Computed values

We ran LDA on Sc/Cl co-substituted rutile TiO₂ (1 Ti-site Sc and 1 O-site Cl per 16 f.u.) (most stable configuration found, fully relaxed cell, monoclinic Cm, parent rutile axes with a ≤ b, monodomain, constant strain, T = 0 K) (remark: the same calculation in r2SCAN+rVV10 missed its lab check; the rutile cell can't hold a distortion that may lower it; the cell is polar, so this may be a frozen ferroelectric's response; undoped rutile TiO2 comes out much too soft) and found that its smallest eigenvalue of the static dielectric tensor is 38.1, its second-largest principal static dielectric constant is 165 and its max. principal static k-value is 166.